Simulation summary

PaSc3Ru3 intermetallic (R3m, No. 160), (10-11) surface plane by RPA, on RPBE's structures -> RPA adsorption energy of CO -1.82 eV
cubic ZrN(100) surface, sites: 2 by RPA, on RPBE's structures -> RPA adsorption energy of CO -0.57 eV
titanium oxide (Ti3O) (P-31c, No. 163), (0001) surface plane by RPA, on RPBE's structures -> RPA adsorption energy of CO -1.22 eV
rhodium platinum hydride (Rh3PtH) (Pm-3m, No. 221), (111) surface plane by RPA, on RPBE's structures -> RPA adsorption energy of CO -1.52 eV
Y2Zr3Si4 (P21/c), (100) surface by RPA, on RPBE's structures -> RPA adsorption energy of CO -1.52 eV
platinum indium antimonide (Pt2InSb) (P-6m2, No. 187), (10-10) surface plane by RPA, on RPBE's structures -> RPA adsorption energy of CO -0.59 eV
hafnium gallium carbide (Hf2GaC) (P63/mmc, No. 194), (0001) surface plane, sites: 2 by RPA, on RPBE's structures -> RPA adsorption energy of CO -2.47 eV
platinum germanide (PtGe2) (Pnnm, No. 58), (101) surface plane by RPA, on RPBE's structures -> RPA adsorption energy of CO -0.60 eV
dysprosium gallium silicide (Dy2GaSi) (Amm2, No. 38), (001) surface plane, sites: 2 by RPA, on RPBE's structures -> RPA adsorption energy of CO -0.98 eV
Tb2Ni2In (Cmmm), (010) surface by RPA, on RPBE's structures -> RPA adsorption energy of CO -1.81 eV
scandium titanium silicide (Sc2Ti3Si4) (Pnma, No. 62), (010) surface plane, sites: 2 by RPA, on RPBE's structures -> RPA adsorption energy of CO -1.51 eV
BaPd2Ge (Pmmn), (001) surface by RPA, on RPBE's structures -> RPA adsorption energy of CO -0.61 eV
zirconium germanide (ZrGe2) (Cmcm, No. 63), (131) surface plane, sites: 2 by RPA, on RPBE's structures -> RPA adsorption energy of CO -0.90 eV
yttrium nickel aluminum silicide (Y2NiAl4Si2) (I4/mmm, No. 139), (001) surface plane by RPA, on RPBE's structures -> RPA adsorption energy of CO -0.73 eV
SmAg4Cd (F-43m), (111) surface, sites: 2 by RPA, on RPBE's structures -> RPA adsorption energy of CO -0.71 eV
Li2RhGa intermetallic (F-43m, No. 216), (111) surface plane by RPA, on RPBE's structures -> RPA adsorption energy of CO -1.40 eV
zirconium copper germanide (Zr2CuGe2) (C2/m, No. 12), (001) surface plane, sites: 2 by RPA, on RPBE's structures -> RPA adsorption energy of CO -0.87 eV
Zr2RhCu intermetallic (P21/m, No. 11), (011) surface plane by RPA, on RPBE's structures -> RPA adsorption energy of CO -1.85 eV
TaNi5Zn2 intermetallic (I4/mmm, No. 139), (001) surface plane, sites: 1 by RPA, on RPBE's structures -> RPA adsorption energy of CO -1.18 eV
AlGeTe3 (P-31m), (0001) surface, sites: 1 by the study of adsorption in the RPA (on RPBE's orbitals and r2SCAN+rVV10's structures) -> RPA adsorption energy of CO -0.07 eV
PmMg2Ir intermetallic (Cmcm, No. 63), (001) surface plane by RPA, on RPBE's structures -> RPA adsorption energy of CO -1.22 eV
calcium cobalt boride (CaCo2B6) (Immm, No. 71), (121) surface plane by RPA, on RPBE's structures -> RPA adsorption energy of CO -1.24 eV
Sr2CoRu3Si4 (P-4m2), (001) surface by RPA, on RPBE's structures -> RPA adsorption energy of CO -0.52 eV
ZrMoAl intermetallic (Amm2, No. 38), (100) surface plane by RPA, on RPBE's structures -> RPA adsorption energy of CO -2.00 eV
LaNi2In intermetallic (Pmma, No. 51), (001) surface plane by RPA, on RPBE's structures -> RPA adsorption energy of CO -0.28 eV
Ti4NH(0001) surface (P-3m1, No. 164), sites: 2 by RPA, on RPBE's structures -> RPA adsorption energy of CO -2.49 eV
Hf2Nb3Si4 (P21/c), (100) surface by RPA, on RPBE's structures -> RPA adsorption energy of CO -1.22 eV
titanium tantalum antimonide (TiTaSb) (I4/mmm, No. 139), (001) surface plane by RPA, on RPBE's structures -> RPA adsorption energy of CO -0.92 eV
Tm2Mo2C3 (C2/m), (31-1) surface by RPA, on RPBE's structures -> RPA adsorption energy of CO -1.53 eV